First-principles data

Formula  Symmetry  Case  Functional  Result
As1 Mn1 O6 Pt1  C2/c  temperature: 300 K  r2SCAN+U  wavenumber below which modes carry 50% of the heat in a polycrystal with 100 nm grains 97 cm-1; wavenumber below which modes carry 90% of the heat in a polycrystal with 100 nm grains 230 cm-1
Mo1 N3 Sr1  P1  -  r2SCAN meta-GGA  high-frequency edge of the phonon DOS 1004 cm-1; frequency of the uppermost LO branch as q → 0 980 cm-1; average phonon frequency 380 cm-1; θD (from mean phonon frequency) 729 K; width of the widest forbidden frequency range between phonon bands 69 cm-1; ZPVE 70.7 meV atom⁻¹